DFT results

- Cu2PbTe3 (Imm2), at 2 GPa: HSE06 volume 29 Å3/atom
- tetragonal CuMoFe2Pt4 (No. 123), +0.75% biaxial strain in the (001) plane: EAM (force field) E_strained − E_unstrained 0.523 meV per atom, average in-plane stress (σ_xx + σ_yy)/2 (tensile > 0) 0.772 GPa
- orthorhombic Sb4N6S (No. 58): TASK CBM effective mass 0.36 m₀
- orthorhombic NiCuPt (No. 74), at 4.5 GPa: HSE06 magnetic moment per atom 0.2 μB per atom
- YNiAlGa (Cmc21): HSE06 volume 17 Å3/atom
- monoclinic C5H5Cl3Zr (No. 11), at 1.5 GPa: HSE06+D3 calculated electronic band gap 4.5 eV
- monoclinic ordered Cd0.25Hg0.25Zn0.5Te (No. 6), +2.4% biaxial strain in the (001) plane: HSE06 unit cell dimension a 7.572 Å, lattice constant b 4.586 Å, unit cell dimension c 7.601 Å, ρ_calc 6.003 g/cc, mean distance to the closest neighbouring atom 2.734 Å, smallest first-neighbour distance of tellurium 2.702 Å
- CaAuZn3 (I4mm): PET-OMat-S (machine-learned potential) volume 20 Å3/atom
- CuGe (P213): r²SCAN electronic density of states near the Fermi level (within about 0.2 eV) 0.338 states/eV per atom
- tetragonal ordered AlP0.4As0.2Sb0.4 (No. 119): r²SCAN Debye temperature from elastic constants 389.7 K
- CIN (Pmmn): SevenNet-l3i5+D3(BJ) (machine-learned potential) (remark: doubtful: it relaxed to a cell whose proportions differ from the given one's by over 8%) Hill-averaged shear modulus G_H 9.89 GPa, VRH Young's modulus 25.94 GPa, Hill-averaged Poisson ratio 0.311
- triclinic C22H24Te4 (No. 2): rVV10 volume 11 Å3/atom